Computed values

We ran transition-state theory on ωB97M-V//r2SCAN+rVV10 with a CCSD(T) cluster correction on the etch step (*CH2)2(*O)SiF + H(g) → (*CH2)(*O)SiF• + *CH3 (H• breaking the Si-C back bond, from the C side; CH2 in place of two of the site's O neighbours) on α-cristobalite SiO2(101) with 4.9 single Si-OH groups per nm² (1.63 nm² supercell) (remark: this method missed its lab check on barriers; semilocal DFT tends to lower or remove radicals' barriers) and found that its log10 of the rate of crossing the barrier in s⁻¹ (from the gas at 1 Torr, per free site, 25 °C) is -20.3, its log10 of the rate of crossing the barrier in s⁻¹ (from the gas at 1 Torr, per free site, 250 °C) is -9.4 and its log10 of the rate of crossing the barrier in s⁻¹ (from the gas at 1 Torr, per free site, 600 °C) is -3.6.
When an O atom (of a hydroxyl; neighbours In at 2.27 Å (which has 5 O), In at 2.39 Å (6 O), In at 2.43 Å (6 O); H at 0.976 Å; 0.98 Å from the defect) at interstitial H (charge +1; as a hydroxyl; nearest metals In at 2.4 Å, In at 2.5 Å, In at 2.6 Å, In at 2.8 Å and In at 3.3 Å) in amorphous In-Zn-O with In:Zn = 5:1 is calculated with LAK on r2SCAN geometries (remark: such values missed their lab check; a learned potential made the glass), the quadrupole coupling C_Q of ¹⁷O is -6.09 MHz and the field-gradient asymmetry η is 0.47.